At the r2SCAN with HSE06 band edges level, Cr vacancy in C40 CrSi2 (P6222) shows a transition level above valence band (-2/-3) of 0.84 eV and a transition level below conduction band (-2/-3) of 0.54 eV.

At the hybrid DFT (HSE06) level, a native O interstitial in SrGeTeO6 (P312) shows a transition level above valence band (+1/0) of 1.80 eV, a transition level below conduction band (+1/0) of 3.33 eV, a transition level above valence band (0/-2) of 4.33 eV and a transition level below conduction band (0/-2) of 0.80 eV.

At the r2SCAN+rVV10 with HSE06 band edges level, an As vacancy in calcium tin arsenide (Ca5Sn2As6) (Pbam) (site multiplicity 4, Wyckoff letter h, frac. coords 0.07 0.39 0.5) (remark: further charges may be stable) shows a transition level above valence band (+1/0) of 0.79 eV and a transition level below conduction band (+1/0) of 0.01 eV.

At the r2SCAN with HSE06 band edges level, Mg substituting for Y in LaYZn2As2O2 (P4mm) shows a transition level above valence band (0/-1) of 0.01 eV and a transition level below conduction band (0/-1) of 1.56 eV.

According to hybrid DFT (HSE06), Sm vacancy in SmOF (R-3m) (remark: 4f levels left out) has a transition level above valence band (+2/+1) of 0.93 eV, a transition level below conduction band (+2/+1) of 5.31 eV, a transition level above valence band (+1/0) of 1.74 eV and a transition level below conduction band (+1/0) of 4.50 eV.

According to r2SCAN+rVV10 with HSE06 band edges, N substituting for Se in W2MoSe2S4 (P-6m2) has a transition level above valence band (0/-1) of 0.47 eV and a transition level below conduction band (0/-1) of 1.01 eV.

According to r2SCAN+rVV10 with HSE06 band edges, Dy substituting for Cd in CdS (cadmium monosulfide) (P6_3mc) (on the 2b lattice site, (x, y, z) = (1/3, 2/3, 0.17)) (remark: 4f levels left out) has a transition level above valence band (+1/0) of 2.14 eV and a transition level below conduction band (+1/0) of 0.03 eV.

According to hybrid DFT (HSE06), N vacancy in alpha-SrCN2 (Pnma) (site 4c at 0.42 0.25 0.32) has a transition level above valence band (+1/0) of 3.76 eV, a transition level below conduction band (+1/0) of 1.08 eV, a transition level above valence band (0/-1) of 4.62 eV and a transition level below conduction band (0/-1) of 0.22 eV.

According to r2SCAN with HSE06 band edges, O substituting for N in Ga27As26N (P1) has a transition level above valence band (+1/-1) of 0.81 eV and a transition level below conduction band (+1/-1) of 0.26 eV.

At the DD-RSH-CAM level, K on the Sc site in potassium scandium oxide (KScO2) (R-3m) (remark: further charges may be stable) shows a transition level above valence band (-1/-2) of 2.66 eV and a transition level below conduction band (-1/-2) of 4.48 eV.

According to DD-RSH-CAM, Te substituting for Sb in half-Heusler ScPtSb (remark: further charges may be stable) has a transition level above valence band (+1/0) of 0.71 eV and a transition level below conduction band (+1/0) of 0.04 eV.

At the r2SCAN with HSE06 band edges level, Rb vacancy in Rb2SbB3O8 (P21/c) (site 4e at 0.25 0.1 0.02) (remark: further charges may be stable) shows a transition level above valence band (0/-1) of 1.71 eV and a transition level below conduction band (0/-1) of 3.96 eV.

At the r2SCAN with HSE06 band edges level, interstitial Al in Ba3Al2F12 (Pnnm) shows a transition level above valence band (+3/+2) of 5.12 eV, a transition level below conduction band (+3/+2) of 4.09 eV, a transition level above valence band (+2/+1) of 5.89 eV, a transition level below conduction band (+2/+1) of 3.32 eV, a transition level above valence band (+1/0) of 7.63 eV and a transition level below conduction band (+1/0) of 1.58 eV.

According to r2SCAN with HSE06 band edges, N substituting for O in bismuth molybdenum oxide (Bi14Mo5O36) (C2) (4c (0.2, 0.75, 0.96)) has a transition level above valence band (+3/+2) of 0.99 eV and a transition level below conduction band (+3/+2) of 2.65 eV.

At the r2SCAN with HSE06 band edges level, Si on Ga's site in luzonite Ga3AlAs4 (P-43m) shows a transition level above valence band (+1/0) of 1.65 eV and a transition level below conduction band (+1/0) of 0.01 eV.

According to hybrid DFT (HSE06), C on O's site in Ga2O3 (Pbcn) (site 8d at 0.15 0.39 0.4) (remark: further charges may be stable) has a transition level above valence band (+4/0) of 2.97 eV, a transition level below conduction band (+4/0) of 1.33 eV, a transition level above valence band (0/-1) of 3.11 eV, a transition level below conduction band (0/-1) of 1.19 eV, a transition level above valence band (-1/-2) of 3.66 eV and a transition level below conduction band (-1/-2) of 0.64 eV.